chalcopyrite BeSiN2, (100) plane strained biaxially by -0.75% / PBEsol on HSE06 bands with spin–orbit coupling / electron drift mobility at 300 K, perpendicular to the strain plane: 1729 cm2/V·s / μp at 300 K (isotropic average): 90.69 cm2/V·s / average hole mobility in the strained plane at 300 K: 97.99 cm2/V·s / μp normal to the strained plane at 300 K: 76.09 cm2/V·s
Ge2Si [P-3m1], (0001) plane strained biaxially by -1.5% / PBEsol on HSE06 bands with spin–orbit coupling / electron drift mobility at 300 K, perpendicular to the strain plane: 1102 cm2/V·s